First-principles data

| formula | space group | case | functional | partial atomic volume of a single added Mn atom [Å³] | Mn-induced change in net cell magnetic moment (one atom added) [μB] |
|---|---|---|---|---|---|
| Zr2GeN | P6_3/mmc, no. 194 | interstitial manganese atom | DFT-r2SCAN | 11.9 | 1.54 |
| Ba2Y2O5 | C2/m, no. 12 | interstitial manganese atom | DFT-r2SCAN | 62.0 | 3 |